* SbScSe2Te (R3m), atomically thin sheet, 2 ML: DFT-PBE (remark: doubtful) E_vac − E_CBM 3.95 eV
* NbO5V (Cm), (010) surface, t_film = 3.7 Å: MACE-MPA-0+D3(BJ) (machine-learned potential) surface energy γ 0.65 J/m2
* K6O7Si2 (P2_1/c): PBEsol+D3(BJ) calculated maximum bandgap in the neighbourhood of the Fermi energy 3.630 eV, calculated HOMO-LUMO gap 3.630 eV
* Rh2TiW (P4/mmm): DFT-PBE volume 15.0 Å3/atom
* rock salt CV, neutral H at an interstitial site, C-rich limit, 32-atom supercell: revTPSS (remark: doubtful: it includes the strain energy of another functional's geometry) E_form 1.96 eV
* CoNiPd2 (Pmmm), (110) surface, t_film = 8.5 Å: DFT-PBEsol WF 5.13 eV
* S3SeW2 (Pm), atomically thin sheet, 3 ML: PET-MAD-S 1.6+D3(BJ) (machine-learned potential) cleaving energy 0.54 J/m2
* Hf3O8Zr (P2/m), neutral O vacancy (site 2 of 4), relative to the pure elements, supercell of 24 atoms: DFT-r2SCAN (remark: doubtful) E_form 7.42 eV
* Hf3Zr2C2N3 (R3m), Ta substituting for Zr (next to 6 N), 25% Ta: WC density of states within about 0.4 eV of the Fermi energy 0.246 states/eV per atom
* Cd2SeTe (R3m): DFT-PBE calculated E_gap 0.24 eV
* GeS3SeSn (C2/m), neutral S vacancy (next to 2 Ge and 1 Sn), relative to the pure elements, supercell of 24 atoms: DFT (LDA) E_form 1.09 eV
* LaO8Si2Ta (I-4m2), (100) surface, t_film = 3.5 Å: MACE-MPA-0 (machine-learned potential) surface energy γ 0.78 J/m2
* GeO2S2Si (C2): DFT-PBEsol (remark: doubtful: the cell and its end members may not have kept one structure) E_mix (ref. GeSiO4 and GeSiS4, both I-4) 66.44 meV/atom
* VWGe2Si2 (P4/mmm), (110) surface, 4.6 Å film: DFT-PBEsol WF 4.54 eV
* 2H-SSeW, atomically thin sheet, 2 ML: PBE+D3(BJ) average nearest-neighbor distance 2.454 Å, geometric thickness (center to center of the outermost atoms) 9.514 Å, mean layer spacing 6.250 Å
* Hf2O7Y2 (C2/m), (010) surface, t_film = 9.4 Å: DFT-r2SCAN E_vac − E_CBM 1.83 eV
* hexagonal CdTe, (10-10) surface, t_film = 7.9 Å: DFT-PBE ionization potential (IP) 5.26 eV [experiment: CdTe (F-43m): ionisation energy 5.9 eV (photoemission threshold)]
* MgO3Ti (R32): DFT-PBEsol E_f -3.02 eV/atom [experiment: MgO3Ti (geikelite, R-3): formation enthalpy -1572.8 kJ/mol (298.15 K)]
* Al2PAs (R3m): PET-OMAD-S+D3(BJ) (machine-learned potential) E_f -0.43 eV/atom
* Cd3O4Zn (Pm-3m): DFT-r2SCAN (remark: doubtful: the cell and its end members may not have kept one structure) E_mix (ref. CdO and ZnO, both Fm-3m) 77.51 meV/atom
* Cu3Se2 (Cmm2), Br-on-Se substitution (8-fold site), substituted fraction x = 1/12: DFT (LDA) density of states within about 0.4 eV of the Fermi energy 0.437 states/eV per atom
* NaCl-type OSr, (110) surface, t_film = 7.2 Å: DFT (LDA) ionization potential (IP) 3.54 eV
* MoNW (I4_1md): DFT-PBE density of states within about 0.2 eV of the Fermi energy 0.623 states/eV per atom
* Li8O6Ti (P6_3cm), neutral O vacancy (next to 6 Li and 1 Ti), cell size N_atoms = 30: DFT-PBEsol calculated maximum bandgap in the neighbourhood of the Fermi energy 1.870 eV, calculated HOMO-LUMO gap 1.638 eV